HSE06 predicts that O₅SiV₂ (No. 141) (-1.5% strain applied along the [001] axis) has a calculated band gap E_g of 2.3 eV.
GW (G₀W₀@PBEsol) predicts that KNO3 (R3m) (+1% biaxial strain in the (10-10) plane) has a calculated band gap E_g of 7.1 eV.
r2SCAN predicts that Nb4B2SnP (P-6m2) has a calculated band gap E_g of 0.0 eV.
HSE06 gives CCa₂Co₂Ge₂ (No. 12) a calculated band gap E_g of 0.0 eV.
HSE06 gives Ag2HgSiSe3Te (Cm) a calculated band gap E_g of 0.8 eV.
HSE06 predicts that AgBa₂N (No. 160) has a calculated band gap E_g of 0.8 eV.
r2SCAN+rVV10 gives AgPt7Ge2 (Cm) a calculated band gap E_g of 0.0 eV.
DSH gives palmierite-type Ba₃Nb₂O₈ (ε_biax = -1% in the (101̄0) plane) a calculated band gap E_g of 7.6 eV.
HSE06 predicts that CdLiO₂Rb (No. 156) has a calculated band gap E_g of 2.7 eV.
PBEsol+D3(BJ) predicts that Ag₂KPSe₄ (No. 121) (remark: doubtful: the gap is so narrow that the bands may be crossed or inverted) has a calculated band gap E_g of 0.1 eV.
rVV10 gives Br₂I₂PbZn (No. 12) a calculated band gap E_g of 1.9 eV.
HSE06 predicts that CuZnZr₄ (No. 123) has a calculated band gap E_g of 0.0 eV.
HSE06+D3(BJ) gives TlOCl (Pmmn) a calculated band gap E_g of 1.9 eV.
r2SCAN gives Ba2SbAs3Bi2 (P1) a calculated band gap E_g of 0.2 eV.
LAK gives ordered Hf₀.₅Zr₀.₅S₁.₅Te₀.₅ (No. 156) (ε_biax = +0.75% in the (0001) plane) a calculated band gap E_g of 0.0 eV.
RS-DDH predicts that BrHSTl₂ (No. 11) (ε = +2% along [100], all other strain components zero) has a calculated band gap E_g of 2.7 eV.
MGGAC gives HgBeZn2S2Se2 (P2) (+1.5% shear strain between [001] and [010]) a calculated band gap E_g of 2.2 eV.
HSE06 predicts that RbCN (Pmmn) (on the lattice of KCN) has a calculated band gap E_g of 6.6 eV.
HSE06 predicts that BaSnF6 (R-3m) (+2% uniaxial strain along [11-20], other dimensions held) has a calculated band gap E_g of 7.6 eV.
HSEsol predicts that Ba₂LaO₆Ta (No. 148) has a calculated band gap E_g of 5.1 eV.
HSEsol gives ordered Mg₀.₅Cd₀.₅Se₀.₂₅Te₀.₇₅ (No. 38) a calculated band gap E_g of 1.9 eV.
PBEsol predicts that Be₃Mg₂S₄Se (No. 44) has a calculated band gap E_g of 2.2 eV.
TASK predicts that Ba3Zr2PbO9 (P-3m1) has a calculated band gap E_g of 3.8 eV.
HSE06 gives AlPt₇ (No. 225) (lattice fixed to that of Ir₇Al) a calculated band gap E_g of 0.0 eV.
HSE06 predicts that GeO₃Zn (No. 155) has a calculated band gap E_g of 3.6 eV.
PBEsol gives Au₃PS₄ (No. 121) a calculated band gap E_g of 0.0 eV.
PBEsol predicts that Ge₅Sn (No. 115) has a calculated band gap E_g of 0.0 eV.
r2SCAN gives Mo2Pb3Sb (Fmm2) a calculated band gap E_g of 0.0 eV.
PBEsol predicts that Ge₃Mn₄PbSr₂ (No. 38) has a calculated band gap E_g of 0.0 eV.
r2SCANh predicts that ordered Mg₀.₅Cd₀.₅Te (No. 115) has a calculated band gap E_g of 2.5 eV.
OFR2 predicts that Ba₂SrY (No. 65) has a calculated band gap E_g of 0.0 eV.
Experimentally, unstrained CaIn2O4 (Pnma) has a band gap of 3.2 eV (powder, approximate, RuO2-loaded photocatalyst). r2SCAN gives CaIn₂O₄ (No. 63) (+1.5% biaxial (100) strain at constant perpendicular cell length) a calculated band gap E_g of 2.2 eV.